{"compound": "single Cu adatom on a pseudomorphic Cu bilayer on the Pt(111) surface", "method": "PBEsol", "remark": "the added element's arrangement is assumed", "dTS(ad–Cu), shortest, lowest-barrier hop [Å]": 2.31, "hTS of the easiest hop (zero at the clean surface's outermost atom) [Å]": 1.56, "Bader charge in the transition state (TS) of the easiest hop [e]": -0.05, "magnitude of the adatom's Hirshfeld spin moment at the transition state of the lowest-barrier hop [μB]": 0.00}